At the HSE06+D3(BJ)//r2SCAN+rVV10 level, a 2-atom Fe cluster on α-cristobalite SiO2(101) with 2.4 OSiMe3 and 2.4 OH per nm² (unreacted with the surface) (remark: the same calculation in r2SCAN+rVV10 missed its lab check; may include a change of the surface itself; an atom lies within the surface; rests on an intact structure that is metastable against reacting with the surface; the flat form isn't level) shows a ΔE(upright or heaped − flat-lying) of 0.07 eV.
According to r2SCAN-D4/SMD//B3LYP-D4 with no outer waters, the aqueous conversion of [Mn(C6H6O7)(H2O)3] (octahedral, sextet, ligand bound by 1 alcohol OH and 2 carboxyl O, protonated at carboxyl O and coordinated alcohol O) to [Mn(C6H6O7)(H2O)4] (octahedral, sextet, ligand bound by 1 alcohol OH and 1 carboxyl O, protonated at carboxyl O and coordinated alcohol O) (balanced by liquid water; ligand, in any protonation state: citrate) (remark: not checked against measurements) has a change in standard Gibbs free energy at 25 °C of 11.1 kJ/mol.
According to rev-vdW-DF2//r2SCAN+rVV10, the reaction ZrBr2* + F* + SiBr4(g) → ZrBr3* + SiFBr3(g) at the added Zr atom (originally bonded to 6 F) on β-ZrF4(100) bearing one additional ZrF4 unit (1.54 nm² cell) (remark: not checked against measurements; a state may be metastable) has an energy change on ligand uptake of -0.34 eV.
At the optB88-vdW on rev-vdW-DF2 geometries level, an ordered monolayer of the amine C10H6F17N (R-NH2 → RNH2*, R = 1H,1H,2H,2H-perfluorodecyl) on bare β-Ga2O3(010) (2.91 molecules per nm², 2 per cell) (remark: not checked against measurements; the uncoated surface has a lower, rebuilt form) shows a per-molecule reaction energy ΔE_r (from the uncoated surface and gaseous reactant, ΔE_r < 0 favorable) of -2.89 eV.
According to r²SCAN, a Ga atom (with a share of the trapped electrons; neighbours O at 1.88, 1.89 and 1.90 Å; nearest metal Ga at 2.51 Å; 2.52 Å from the defect) at interstitial H (charge -1; as a hydroxyl; nearest metals Zn at 2.5 Å, Ga at 2.5 Å, Ga at 2.5 Å, Ga at 2.6 Å and Ga at 2.8 Å) in amorphous Ga-Zn oxide (Ga:Zn = 5:1) (remark: not checked against measurements; a learned potential made the glass; metals trap two of the electrons; includes a lasting rearrangement of the glass; without the cell's charged background, about 0.2 eV higher per unit of positive charge; with the core hole its sign may differ) has an initial-state gallium 1s core-electron binding energy minus its mean value in the film without defects of -0.12 eV and an initial-state Ga 1s core-level binding energy shift relative to the same atom in the defect-free structure of 0.44 eV.
According to rev-vdW-DF2, the decomposition of surface-bound SiH4 to surface-bound SiH3 and H on Ir(211) with 14.6 coadsorbed F atoms per nm² (1.09 nm² cell) (remark: the layer has a lower arrangement that the search missed; counts from the reactant's rearranged layer; the top may be too high, as its layer is in a higher form than the reactant's; the barrier may be too low, as DFT didn't follow the whole path) has a Si-H bond length in the transition state (breaking bond) of 1.97 Å, a transition-state imaginary-mode wavenumber with immobile slab atoms, sign dropped of 218 cm⁻¹, a transition-state net Bader charge of the adsorbate of 0.58 e and a ZPE correction to E_a,fwd of -0.04 eV.
According to r2SCAN+rVV10, the reaction Al* + 3 F* + HCl(g) → Al vacancy + AlF2Cl(g) + HF(g) at a top Al atom (originally bonded to 3 F and 3 O) on fluorinated α-Al2O3(0001) with 10.2 F/nm² (in a rebuilt form of the surface, 1.37 nm² cell) (remark: this method missed its lab check on which materials etch; the surface has many rebuilt forms, and lower ones may exist) has a ΔE_overall per atom removed of 5.01 eV.
According to r2SCAN on r2SCAN+rVV10 geometries, a Br atom (in Br3Sn; bonded to Sn) of the adsorbed product of the step O-H* + SnBr4 → O-SnBr3* + HBr on hydroxylated (0001) surface of wurtzite ZnO with 5.6 bridging OH groups per nm² (coverage 0.92 per nm²) (remark: the slab has an unscreened polarization field; the product may have lower forms; less sure, as electrons probably drifted into a level that the hole pulls down) has a Bader charge of Br with the core hole (hole charge included) of 0.17 e and a number of electrons gained by the adsorbate on core-hole formation from Bader analysis, which overestimates the charge transfer of 0.35.
According to rev-vdW-DF2, an ordered monolayer of the phosphonic acid C6H7O3P (R-PO(OH)2 → RPO3H* + H*, R = phenyl, H* on a surface anion) on bare tetragonal SrTiO3(001), TiO2-ended (2.2 molecules per nm², 2 per cell) (remark: not checked against measurements) has a per-molecule reaction energy ΔE_r (from the uncoated surface and gaseous reactant, ΔE_r < 0 favorable) of -3.31 eV and an area-normalized reaction energy with respect to the uncoated substrate and the vapor (negative values favorable) of -7.3 eV/nm².
According to harmonic transition-state theory on r2SCAN+rVV10//rev-vdW-DF2, the cleavage of CH3CHCHC(CH3)O* into CH3CCHC(CH3)O* and H* on the Al/Cu-terminated (101) surface of θ-phase CuAl2 (remark: the same calculation in rev-vdW-DF2 missed its lab check on barriers; the surface itself rearranges) has a log10 of the backward rate constant in site⁻¹ s⁻¹ at 300 °C and unit coverages of 6.1.
According to r2SCAN on r2SCAN+rVV10 geometries, an O atom (in C9H21O3Ti; bonded to C and Ti, and to Hf of the surface; one of 2 alike) of the adsorbed product of the step Ti(OiPr)4 → Ti(OiPr)3* + OiPr* on bare (-111) surface of monoclinic HfO2 (coverage 0.76 per nm²) (remark: the product may have lower forms) has a ground-state partial charge on O from Bader analysis of -1.19 e, a Bader charge of O with the core hole (hole charge included) of -0.73 e, a number of electrons gained by the adsorbate on core-hole formation from Bader analysis, which overestimates the charge transfer of 0.24 and an initial-state O 1s CLS range over like atoms (max − min) of 0.05 eV.
According to r2SCAN-D4//ωB97X-D3(BJ), the gas-phase dissociative ionization e⁻ + CrCp(NH2) → Cr(NH2) + Cp⁺ + 2 e⁻ (remark: not checked against measurements) has a thermochemical threshold E_th(0 K) of 11.57 eV.
According to HSE06 on r2SCAN+rVV10 geometries, the polar Pca2₁ phase of ZrO2 with 6.25 cat.% In and compensating vacancies on 1.56% of O sites (clamped to the polar phase's (001) plane at -2% biaxial strain, in its own lowest orientation, one quasi-random Zr30In2O63 cell) (remark: not checked against measurements) has an offset of the highest occupied level from that of the polar Pca2_1 film, aligned at the anions of -0.06 eV and a CBM position referenced to the CBM of the polar Pca21 film, using anion alignment of -0.06 eV.
According to DD-PBE0 on HSE06 geometries, the W(Hf)-Al(Zr) complex in ordered Hf0.5Zr0.5O2 in No. 7 (polar orthorhombic phase, Hf and Zr in alternate (001) planes, charge -2, spin 3/2, about C1 symmetry, nucleus: Hf with 7 O at 2.05 to 2.23 Å, 3.44 Å from the atom with the most spin) has a local spin population from Voronoi analysis of 0.008 electrons.
At the RPBE level, Ni migration by the vacancy mechanism in Pt in Fm-3m (path: the lowest for long-range travel, on Pt's site, paired with a vacancy of Pt) (remark: a rival form or path lies close; the same calculation in PBEsol missed its lab check) shows a migration volume (positive if pressure raises the barrier) of 2.2 Å^3, a lowest slope of migration energy vs. tensile biaxial strain in the (111) plane among hop orientations of -48 meV/%, a strain derivative of the migration barrier for biaxial strain in the (111) plane (tensile positive), maximum over orientations of -15 meV/%, a min. dE_m/dε over orientations (uniaxial stress ∥ [100], tensile ε > 0) of -67 meV/% and a (∂E_m/∂ε)_max over orientations, uniaxial stress along [100], tension positive of 25 meV/%.
According to PBEsol ΔSCF on r2SCAN+rVV10 geometries, a Si atom (in SiH2; bonded to 2 H, and to 2 Al of the surface) of the adsorbed product of the step SiH3* → SiH2* + H* (earlier: SiH4 dissociates at its bond to H) on bare Al(111) surface (coverage 0.91 per nm²) (remark: its lab check passed, but had no case like this; the product may have lower forms) has a Si 2p3/2 core-level binding energy relative to E_F (calibrated against one experimental peak) of 99.01 eV.
At the optB88-vdW//rev-vdW-DF2 level, the elementary step Si2H6* → SiH3SiH2* + H* on RuSi(110) (CsCl structure, Ru/Si termination) precovered with 13.4 O nm⁻² (0.97 nm² cell) (remark: the same calculation in rev-vdW-DF2 missed its lab check on clean surfaces' barriers; the surface itself rearranges; it may split as it lands; the layer has a lower arrangement that the search missed; the saddle has no imaginary mode on a rigid slab; may include a further rebuilding of the surface; DFT didn't follow the whole path) shows a forward barrier E_a,fwd, referenced to the adsorbed reactant of 0.23 eV.
At the ωB97X-D3(BJ) level, the entrance-channel complex of the gas-phase MoH2Cl2 + SiH4 → MoH3Cl + SiH3Cl exchange reaction (triplet) shows an interatomic distance R(Mo-Cl) for the bond cleaved during the reaction of 2.27 Å, a MBO(Mo–Cl) for the bond broken during the reaction of 1.06, an interatomic distance R(Si-H) for the bond cleaved during the reaction of 1.55 Å, a MBO(Si–H) for the bond broken during the reaction of 0.60, a d(Mo–H) for the bond formed by the reaction of 1.85 Å and a MBO of the Mo–H bond that forms in the reaction of 0.32.
According to RPBE on r2SCAN+rVV10 geometries, a short-circuited Ir(111)/Hf0.5Zr0.5O2(111)/Ir(111) capacitor with the film in the ferroelectric Pca2_1 phase (6 cation planes thick, ordered alloy, fcc Ir strained to fit the film, abrupt single-domain model, polarization counted from cubic fluorite, polarized from bottom to top, with one O vacancy just under cation plane 6 from the bottom (by its place in the cubic fluorite), on a site that is threefold in the bulk, one per 45 Å², neutral cell) (remark: not checked against measurements; the vacancy moved to another sort of site, and these values are for that one) has an energy of vacancy formation (uncorrected, O2 reservoir at 0 K) of 2.72 eV.
At the optB88-vdW//rev-vdW-DF2 level, Ni(CH2CHCH2)Cp adsorbed on Ni-terminated δ-Ni2Si(100) (axes b < a < c) precovered with 2.9 N(CH3)2 per nm² (1.05 nm² cell) (remark: the same calculation in rev-vdW-DF2 missed its lab check on clean surfaces) shows a formation energy against Ni(CH2CHCH2)Cp(g) of -1.21 eV.
At the RPBE on r2SCAN geometries level, interstitial In in WC in P-6m2 (remark: not checked against measurements; it pushes an atom of C off its site) shows an In defect formation energy (reference: elemental bulk In) of 14.35 eV.
According to HSE06 ΔSCF on r2SCAN geometries, the N(O)-Ga(Zr) complex in monoclinic ZrO2 in No. 14 (charge +2, on the O site with 3 Zr at 2.05 to 2.16 Å, atom: Ga with 4 O at 1.89 to 1.99 Å and 1 N at 1.91 Å, part of the defect) (remark: such values missed their lab check, which had only other elements) has a Ga 2p binding energy minus that of gallium substituting for zirconium in charge state -1 of 0.48 eV.
According to r2SCAN+rVV10, α-PbO2-type TiO2 with 1 Mg for Ti and 2 Sb for Ti in 16 formula units (lowest arrangement found, stress-free) (remark: this method missed its lab check; the rutile cell can't hold a distortion that may lower it; these methods wrongly put other TiO2 phases below rutile; the α-PbO2-type cell's phonons weren't tested) has a ΔE_tot w.r.t. the rutile-type phase of -10.4 meV per formula unit.
According to HSE06 on r2SCAN geometries, an extra Al atom in amorphous GeSe (Fermi level at mid-gap) (remark: not checked against measurements; a learned potential made the glass) has a stable charge state q of 1 e.
According to HSE06 (relaxed in HSE06), a-In-Sn-O (In:Sn = 5:1) containing an H_i defect (155-atom sample no. 4) (remark: a learned potential made the glass; the activation energy is too high, to judge by measurements on In-Ga-Zn oxides) has a percolation threshold energy for long-range hopping above the most stable site, charge state +1 of 1.51 eV.
At the HSE06 level, an interstitial H atom near the interface of an Al2O3 layer on Ge(001) (0.7 Å into the amorphous Al2O3 from interface 1, the upper (001) face of Ge against Al2O3, bonded to 1 O at charge +1, bonded to 1 O at charge -1) (remark: one site in one model; one charge is only metastable; includes a wider rearrangement of the stack; the H stays a proton, with its electrons on the stack's own atoms; its depth differs with its charge; this method missed its lab check) shows a (+1/0) charge transition level above the Ge VBM of 1.89 eV, a separation of the Ge conduction-band bottom from the +1/0 charge-state transition level, E_CBM − ε of -1.23 eV, an E_t − E_v (+1/0), a-Al2O3 of 4.17 eV, an E_CBM(a-Al2O3) − ε(+1/0) of 1.27 eV, a (0/-1) charge transition level above the Ge VBM of -1.10 eV and a separation of the Ge conduction-band bottom from the 0/-1 charge-state transition level, E_CBM − ε of 1.76 eV.
At the RPBE + harmonic transition-state theory on rescaled rev-vdW-DF2 geometries and vibrations level, out-diffusion of H toward the ferromagnetic Co(0001) surface (the most weakly bound atom of an adsorbed layer of 14.7 H atoms/nm² (7 per cell), with the others left on the surface, from its most stable site up to 2.15 Å deep to that on the surface, no tunneling) (remark: not checked against measurements; the saddle leads to a state with another adatom moved) shows a log₁₀[k(200 °C)/s⁻¹] of 10.7, a log₁₀[k(300 °C)/s⁻¹] of 11.1 and a log₁₀[k(400 °C)/s⁻¹] of 11.4.
According to r2SCAN ΔSCF, a Zn atom (neighbours O at 1.87, 1.89 and 2.02 Å; nearest metal Zn at 2.65 Å; 2.58 Å from the defect) at interstitial H (charge +1; as a hydroxyl; nearest metals Zn at 2.2 Å, Ga at 2.3 Å, Zn at 2.4 Å, Zn at 2.6 Å and Ga at 2.6 Å) in amorphous GaZnO_x (Ga/Zn = 1/1) (remark: not checked against measurements; a learned potential made the glass; without the cell's charged background, about 0.2 eV higher per unit of positive charge) has a XPS chemical shift ΔE_b of the Zn 2p level relative to its mean in the defect-free film of 0.92 eV.
According to optB88-vdW//rev-vdW-DF2, SiHI2 adsorbed at Co/Si-terminated CoSi(100) with 3.2 nm⁻² of pre-adsorbed Me-amd (1.56 nm² cell, Me-amd: N,N'-dimethylacetamidinate) (remark: the same calculation in rev-vdW-DF2 missed its lab check on clean surfaces; the layer has a lower arrangement that the search missed; the clean surface's cell may differ in width) has a change in adsorbate binding energy from the clean surface (positive = weakened, negative = strengthened) of 1.07 eV.
According to r2SCAN+rVV10, the band of the symmetric N-H stretch of NH2 bonded to Ge (one mode per cell) at the reacting site after the step NH3(g) → NH2* + H* (at neighbouring atoms of two dimers in one row (bare Ge and bare Ge)) on clean Si(001)-(2×1) surface (2.4 nm² cell) (remark: not checked against measurements; the product may have lower forms) has an I_IR per cell (E ⊥ surface) of 2.3 km/mol.
At the r²SCAN level, the F(C)-As(Si) complex in 4H-SiC (4H polytype, charge 0, on the Si site with 4 C at 1.89 to 1.90 Å and the C site with 4 Si at 1.89 Å) (remark: such values missed their lab check) shows an initial-state C 1s core-level binding-energy shift relative to the perfect crystal, averaged over 2 atoms 3.7 Å from the defect center of -0.08 eV and an initial-state Si 2p core-level shift ΔE_B with respect to the perfect crystal for the atom at 4.1 Å from the defect centre of 0.07 eV.
According to r2SCAN+rVV10, a 4-atom bismuth cluster on oxygen-covered Mo(110) (1/2 monolayer, three-fold hollows, 2×1) (lowest form found, unreacted with the surface) (remark: this method missed its lab check; a larger cell may hold a lower, longer shape; the flat form isn't level) has an energy gain per atom on clustering of isolated adatoms (positive if clustering is favorable) of -0.16 eV, a ΔE for detaching one adatom to infinite separation on the surface of -0.48 eV, an energy released per atom on forming the adsorbed cluster from free gas-phase atoms (positive if exothermic) of 2.76 eV and a ΔE of fission into supported clusters of size 2 and 2 of -0.51 eV.